formula & system & functional & remark & C_Q(⁶⁷Zn) [MHz] & EFG asymmetry parameter η \\
\hline
amorphous InGaZnO_x (In/Ga/Zn molar ratio 1/3/6) & Zn atom (bonded to 4 O at 1.93 to 2.09 Å), defect-free, quenched sample 1 & r²SCAN & such values missed their lab check; a learned potential made the glass & 19.9 & 0.83 \\